{"formula": "SnSi4C5", "sg": "R3m", "case": "+1% biaxial strain in the (10-10) plane", "xc": "GFN1-xTB (tight binding)", "remark": "doubtful", "conduction-band effective mass [mₑ]": 0.47}
{"formula": "Ag₂AuSn", "sg": "F4̄3m, cubic", "xc": "LDA", "mean atomic volume [A^3/atom]": 17.9}
{"formula": "ordered InP₀.₅Sb₀.₅", "sg": "P3m1, trigonal", "case": "P3m1 site ordering, fraction of unlike pairs = 12%", "xc": "revPBE", "remark": "doubtful: it includes the strain energy of another functional's geometry", "energy per atom referenced to the P3m1-ordered phase with 25% unlike pairs [meV atom⁻¹]": -1.520}
{"formula": "Tl2MgZnH6", "sg": "Fm-3m", "case": "+1.6% biaxial strain in the (110) plane", "xc": "PBEsol", "conduction-band effective mass [mₑ]": 0.25}
{"formula": "InGa₅As₃Sb₃", "sg": "Cm, monoclinic", "case": "shear strain of +4.5% between the [100] and [010] directions", "xc": "PBEsol", "E_strain [meV atom⁻¹]": 4.581, "σ_shear [GPa]": 1.230}
{"formula": "vesignieite (BaH₂Cu₃V₂O₁₀)", "sg": "C2/m, monoclinic", "case": "+2% (010) biaxial strain", "xc": "r2SCAN", "electronic density of states near the Fermi level (within about 0.4 eV) [states/eV per atom]": 0.382}
{"formula": "Sn₃CGe₂", "sg": "I4̄m2, tetragonal", "xc": "PBE", "electronic density of states near the Fermi level (within about 0.2 eV) [states/eV per atom]": 0.178}
{"formula": "PbGeSi₂O₈", "sg": "P3m1, trigonal", "xc": "r2SCAN", "ρ_calc [g/cc]": 3.045, "average nearest-neighbor distance [angstrom]": 1.657, "cell length a [angstrom]": 5.561, "cell parameter along the c axis [angstrom]": 9.447, "avg. NN distance at the Pb site (4 neighbors) [angstrom]": 1.981}
{"formula": "CdZn₂SnSe₂Te₂", "sg": "Cmm2, orthorhombic", "xc": "SevenNet-0+D3(BJ) (machine-learned potential)", "remark": "doubtful: it relaxed to a cell whose proportions differ from the given one's by over 8%", "arithmetic mean of the Voigt and Reuss shear moduli [GPa]": 3.81, "VRH Young's modulus [GPa]": 10.97, "Poisson's ratio from the Hill-averaged bulk and shear moduli": 0.441, "v_L (polycrystal) [km s⁻¹]": 2.564, "aggregate shear-wave velocity V_S [km s⁻¹]": 0.834, "elastic Debye temperature θ_D [K]": 91.56}
{"formula": "HgSnS₃", "sg": "R3̄, rhombohedral", "xc": "HSE03", "calculated E_gap [eV]": 1.19}
{"formula": "FeCo₂Ga", "sg": "Cmmm, orthorhombic", "case": "+3% (001) biaxial strain", "xc": "PBEsol", "longest center-to-vertex distance in the Fe coordination polyhedron [angstrom]": 2.474, "out-of-plane strain normal to (001) [%]": -3.493}
{"formula": "CoFe3B4", "sg": "Pm", "case": "-1.2% biaxial strain in the (010) plane", "xc": "PBE", "magnetic moment per atom [μ_B/atom]": 0.42}